A complex of Hf-site Lu and Hf-site Zr in monoclinic hafnium oxide (charge 0, spin 1/2, about C1 symmetry, nucleus: Hf with 7 O at 2.04 to 2.20 Å, 2.11 Å from the atom with the most spin) was studied in DD-PBE0 on HSE06 geometries (remark: the isotropic part lacks core polarization), where its isotropic hyperfine coupling constant of ¹⁷⁷Hf equals -19.4 MHz and its ¹⁷⁷Hf anisotropic hyperfine parameter b (A∥ = a + 2b) equals -0.73 MHz.